{"formula": "(101) surface of α-cristobalite SiO2 with a single-silanol density of 4.9 nm⁻²", "case": "I atom (bonded to Zr; one of 4 alike) of intact adsorbed ZrI4, adsorption density 0.61 nm⁻²", "xc": "r²SCAN ΔSCF on r²SCAN+rVV10 geometries", "remark": "its lab check passed, but had no case like this", "I 3d5/2 XPS peak position on a binding-energy scale zeroed at the adsorbate-free surface's vacuum level and calibrated with one measured line [eV]": 625.12}
{"formula": "Ru(0001), with a quarter layer of O in hcp hollows (2×2)", "case": "I atom (bonded to Hf, and to Ru of the surface) of intact adsorbed HfI4, coverage 0.99 per nm²", "xc": "RPBE ΔSCF on r²SCAN+rVV10 geometries", "remark": "its lab check passed, but had no case like this; partly dissociated, with a bond stretched by over 18%; a bond of the surface opens", "binding energy of the I 3d5/2 photoemission line (zero at the Fermi level, calibrated using one measured line) [eV]": 619.58}